First-principles data

Q: What does HSE06 on r2SCAN+rVV10 geometries give for polar o-HfO2 with 6.25% of the cations replaced by Mg and 3.12% of the O sites left vacant as compensation (clamped to the polar phase's (111) plane at 0% biaxial strain, in its own lowest orientation, one quasi-random Hf30Mg2O62 cell) (remark: not checked against measurements)?
A: The theoretical band-gap energy (counting any defect levels) is 5.45 eV.

Task: estimate the ωB97M-V/C-PCM//B3LYP-D4 result for Si-Si bond cleavage in Si(OH)3-SiH2SiH3 (a cluster model of silicon) by HF in aqueous solution (3 further explicit waters, etchant at 1 mol/L, associative path) (remark: this method missed its lab check; the change with temperature is unreliable).
Answer: log10 of the Eyring rate constant per bond (s⁻¹) at 80 °C and 1 M etchant 0.4

Task: estimate the PBEsol ΔSCF on r2SCAN+rVV10 geometries result for a C atom (in C8H8O2Ru; bonded to H, 2 C and Ru; one of 4 alike) of reacted tricarbonyl(1,3-cyclohexadiene)ruthenium (split into C8H8O2Ru (on Ru) and CO (on Ru)) on bare Ru(0001) (coverage 0.99 per nm²) (remark: not checked against measurements; other products may be lower; a charge-transfer final state, so the main line may lie higher).
Answer: core-level C 1s binding-energy shift (relative to C bonded to H, 2 C and Ru in gaseous Ru(chd)(CO)3, a mean over 4 such atoms, after adding the adsorbate-free surface's work function) -1.35 eV

Q: What does PBEsol on r2SCAN+rVV10 geometries give for a suspended 4-cation-layer-thick TiO2 membrane cut parallel to the (101) plane of anatase (I41/amd) (2×1 cell, with 1 × (O replaced by 2 Cl) on each face per 39 Å² cell) (remark: not checked against measurements)?
A: The E_surf (mean of both faces, relative to the crystal and free HCl and H2O at 0 K) is 0.27 J m⁻², the oxygen-to-chlorine substitution energy of the bare film per O replaced by 2 Cl (reactant HCl, byproduct H2O, negative if favorable) is -0.756 eV and the absolute vacuum-level difference between the two surfaces is 0.00 eV.

Task: estimate the r2SCAN meta-GGA result for Si on the C site adjacent to Si on the C site in 4H-SiC (4H polytype, charge +1, Cs symmetry, local vibrational mode: the 3rd highest of 3, in a phonon gap) (remark: its lab check passed, but had no case like this).
Answer: harmonic vibrational frequency shift on substituting ³⁰Si for the defect's ²⁸Si -4.5 1/cm and harmonic isotope shift for ²⁸Si → ³⁰Si at a nearby Si atom -5.9 1/cm

Q: What does ωB97M-V/SMD//B3LYP-D4 give for Ge-O bond scission in GeF3-OSi(OH)3 (Ge silicate cluster model) by H2O2 in water without O-O bond cleavage (3 further explicit waters, etchant at 1 mol/L, associative path) (remark: this method missed its lab check; counts from a minimum that may not be reached)?
A: The in vacuo electronic energy contribution to the free energy of activation at 25 °C is 75.0 kJ/mol, the solvation contribution to the Gibbs free energy of activation (implicit solvent, 25 °C) is -19.8 kJ/mol, the ΔZPE‡ at 25 °C is -8.3 kJ/mol, the thermal correction to ΔH‡ at 25 °C (ZPE not included) is -0.6 kJ/mol and the contribution of the entropy of activation to ΔG‡ at 25 °C (−TΔS‡) is 0.5 kJ/mol.

Q: What does r2SCAN ΔSCF on r2SCAN+rVV10 geometries give for a Mo atom (in a molecule with no bond to the surface; bonded to 4 N) of intact adsorbed Mo(NtBu)2(NMe2)2 on NH2/NH-terminated β-Si3N4(0001) with 6.0 NH2 nm⁻² and 6.0 NH nm⁻² (coverage 0.67 per nm²) (remark: its lab check passed, but had no case like this; its calibration, in a metal, may not carry over; less sure for a transition metal in a compound)?
A: The Mo 3d5/2 binding energy (referenced to the vacuum level of the adsorbate-free surface, calibrated to one measured line) is 234.68 eV.

Task: estimate the HSE06 hybrid DFT result for free-standing 2H-MoSe2 ML with Cr at one Mo site and an H atom adsorbed beside it (remark: the defect holds the carrier little better than the perfect sheet does; the same atoms are lower as another defect; such values missed their lab check).
Answer: double acceptor level (2-/-) above E_v 2.22 eV, double acceptor level (2-/-) below E_c -0.24 eV and absolute (-1/-2) transition level (vacuum level = 0) -3.51 eV

Q: What does r2SCAN with HSE06 band edges give for interstitial Ag in HfZrO4 in P21 (an ordered alloy, in the growth that favours it most, with chemical potentials relative to the elements of 0 eV for Ag) (remark: a lower state may be missing; the guest may have taken a host atom's site; not checked against measurements)?
A: The formation energy (charge -1, Fermi level at VBM) is 11.28 eV.

Task: estimate the r2SCAN with HSE06 band edges result for Cu substituting for Zr in zircon (ZrSiO4) (remark: less sure for a partly filled d or f shell; the host's gap may be too narrow; this method missed its lab check).
Answer: double acceptor level (2-/-) above E_v 2.10 eV and double acceptor level (2-/-) below E_c 4.34 eV

Task: estimate the r2SCAN meta-GGA result for an O atom (bonded to 3 In; 3.18 Å from the defect) at an O vacancy holding one H (charge +1; as H on metal; the missing O was bonded to 1 In, 1 Ga and 1 Zn; nearest metals Ga at 1.8 Å, Zn at 2.0 Å, In at 2.2 Å, In at 3.3 Å and In at 3.7 Å) in a-In–Ga–Zn–O with cation ratio In:Ga:Zn = 10:1:1 (remark: such values missed their lab check; a learned potential made the glass; the structure isn't a minimum in HSE06; the sign means little, as η is near 1).
Answer: electric quadrupole coupling constant C_Q of the O-17 nucleus 4.39 MHz and EFG tensor asymmetry 0.98

Task: estimate the LC-ωPBE-D3(BJ)/SMD//B3LYP-D4 result for the reaction SiH(OH)2-SiH3 + NH2O⁻ (Si-Si cleavage, aqueous, Si cluster model) (3 further explicit waters, etchant at 1 mol/L, associative path) (remark: this method missed its lab check; the change with temperature is unreliable).
Answer: log10 of the Eyring rate constant per bond (s⁻¹) at 80 °C and 1 M etchant 5.9

Q: What does r2SCAN meta-GGA give for C substituting for O adjacent to Ti substituting for Hf in monoclinic HfO2 in P21/c (charge +2, on the O site with 3 Hf at 2.04 to 2.14 Å, atom: O with 1 C at 1.50 Å, 2 Hf at 2.18 to 2.19 Å and 1 Ti at 2.32 Å, 1.5 Å from the defect)?
A: The ground-state partial charge on oxygen from Bader analysis is -1.20 e and the change in O Bader charge relative to the perfect crystal is 0.09 e.

Task: estimate the RPBE result for grain boundary diffusion of Al along the Σ7 (321)[-111] symmetric tilt boundary in fcc Rh (remark: the same calculation in r2SCAN missed its lab check).
Answer: energy penalty for substitutional occupancy by Al relative to its most stable state there 0.00 eV, energy difference between the substitutional Al–vacancy pair on Rh sites and the most stable state of Al there 0.83 eV and ΔE_int for Al (interstitial or interstitialcy, relative to the most stable Al state there) 0.81 eV

Q: What does RPBE on r2SCAN geometries give for vacancy-assisted Y migration in RuAl in Pm-3m (on Al's site, paired with a vacancy of Al) (remark: not checked against measurements; a structure wasn't relaxed in its final electronic state; the vacancy wasn't relaxed in its final electronic state; in the lowest pair an atom of Ru has filled the Al vacancy and left its own site empty)?
A: The vacancy–solute binding energy, positive for attraction is 0.55 eV.

Q: What does r2SCAN meta-GGA give for a Ga atom (bonded to 4 O; 3.22 Å from the defect) at interstitial H (charge +1; as a hydroxyl; nearest metals Ga at 2.4 Å, In at 2.5 Å, In at 2.8 Å, In at 2.9 Å and In at 3.0 Å) in a-In–Ga–Zn–O with cation ratio In:Ga:Zn = 3:2:1 (remark: such values missed their lab check; a learned potential made the glass)?
A: The C_Q(⁷¹Ga) is 11.1 MHz and the EFG tensor asymmetry is 0.50.

Task: estimate the ωB97M-V/C-PCM//B3LYP-D4 result for Si-C bond breaking by NH2O⁻ in the water-solvated Si(OH)F2-CH3 cluster model of a low-permittivity organosilicate (3 further explicit waters, etchant at 1 mol/L, associative path) (remark: this method missed its lab check).
Answer: complexation free energy at 25 °C (reactant complex minus separated reactants) -38.6 kJ/mol, Gibbs energy of the first transition state relative to the separated reactants (2 Si-O bonds form and H transfer, 25 °C) 66.6 kJ/mol, G_rel of the intermediate (adduct, 25 °C, separated reactants as reference) 16.3 kJ/mol, G(TS2) − ΣG(isolated reactants) for Si–C bond breaking with H transfer at 25 °C 82.4 kJ/mol and G(product complex) − G(separated reactants) at 25 °C -135.0 kJ/mol

Task: estimate the HSE06 hybrid DFT result for CH on S's site in free-standing monolayer 1T-ZrS2 (remark: the defect holds the carrier little better than the perfect sheet does; such values missed their lab check).
Answer: double donor level (+/2+) above E_v -0.37 eV, double donor level (+/2+) below E_c 2.42 eV and absolute (+2/+1) transition level (vacuum level = 0) -7.47 eV

Q: What does r2SCAN+rVV10 give for Nb on W's site beside F on S's site in free-standing monolayer 2H-WS2 (remark: a lower bound, as the guest's own compounds aren't counted; not checked against measurements)?
A: The formation energy E_f (q = 0, W-rich, μ_Nb from bcc Nb, μ_F from F2 gas) is -3.98 eV and the formation energy E_f (q = 0, S-rich, μ_Nb from bcc Nb, μ_F from F2 gas) is -5.26 eV.

Q: What does r2SCAN+rVV10 with HSE06 band edges give for Br on S's site in 1T-HfS2 in P-3m1 (in the growth that favours it most, with chemical potentials relative to the elements of -1.53 eV for Br and -1.85 eV for S) (remark: not checked against measurements)?
A: The formation energy (charge +1, Fermi level at VBM) is -1.41 eV and the formation energy (E_F = E_g/2) is -0.48 eV.

Q: What does LAK on r2SCAN geometries give for an O atom (bonded to 4 In; 3.02 Å from the defect) at an O vacancy (charge 0; the missing O was bonded to 2 In and 1 Zn; nearest metals In at 1.2 Å, In at 2.1 Å, Zn at 2.2 Å, Zn at 3.1 Å and In at 3.4 Å) in indium zinc oxide (amorphous, 5 In per 1 Zn) (remark: such values missed their lab check; a learned potential made the glass)?
A: The electric quadrupole coupling constant C_Q of the O-17 nucleus is 1.59 MHz.

Task: estimate the ωB97M-V/SMD//B3LYP-D4 result for the aqueous cleavage of the Si-H bond of SiH(NH2)2-H (a cluster model of hydrogen-rich nitride or polysilazane) by OH⁻ (3 further explicit waters, etchant at 1 mol/L, associative path) (remark: this method missed its lab check).
Answer: overall free-energy barrier ΔG‡ (25 °C, largest climb from the reactants or any earlier minimum) 58.1 kJ/mol, log10 of the Eyring rate constant per bond (s⁻¹) at 25 °C and 1 M etchant 2.6 and log10 k_Eyring (second order, per bond, k in L mol⁻¹ s⁻¹, dilute limit, 25 °C) 2.6

Q: What does rev-vdW-DF2 give for the reaction ScCp2Cl* + Si* → ScCp2* + SiCl* on Sc/Si-terminated ScSi(010) (axes c < a < b) (remark: this method puts whole depositions too far uphill; a bond is so stretched that an adsorbate may be little more than its pieces)?
A: The reaction energy for separately adsorbed reactants and products is 1.07 eV.

Q: What does HSE06 at r2SCAN's lattice give for C substituting for O adjacent to Ca substituting for Zr in monoclinic ZrO2 in P21/c (charge -1, at a 3-fold site of O, C1 symmetry, local vibrational mode: the only one, mainly a stretch of O-C) (remark: its lab check passed, but had no case like this)?
A: The harmonic frequency ω is 957 1/cm.